{"formula": "Mo(110) with adsorbed MoO(CH3)Cl", "xc": "rev-vdW-DF2", "remark": "some starts fell apart, so it may be short-lived", "shortest Mo(adsorbate)–Mo(surface) bond length [angstrom]": 2.42, "shortest C–Mo bond length between adsorbate and surface [angstrom]": 2.46, "shortest H–Mo bond length between adsorbate and surface [angstrom]": 2.10, "shortest Cl–Mo bond length between adsorbate and surface [angstrom]": 2.65, "shortest O–Mo bond length between adsorbate and surface [angstrom]": 2.10, "d(Mo–C) in the adsorbate [angstrom]": 2.17}